First-principles data

When an In atom (bonded to 6 O; 3.66 Å from the defect) at an O vacancy holding one H (charge -1; as H on metal; the missing O was bonded to 2 Ga and 1 Zn; nearest metals Ga at 1.9 Å, Zn at 2.1 Å, Ga at 2.7 Å, Ga at 3.1 Å and Zn at 3.4 Å) in am-InGaZnO₄ is calculated with r2SCAN meta-GGA (remark: such values missed their lab check, which had only other elements; a learned potential made the glass; it may ionize in a larger cell; metals trap two of the electrons, and in HSE06 such forms are almost never as stable as charge +1; the sign means little, as η is near 1), the ¹¹⁵In NMR quadrupolar coupling parameter C_Q is -166 MHz and the η_Q is 0.92.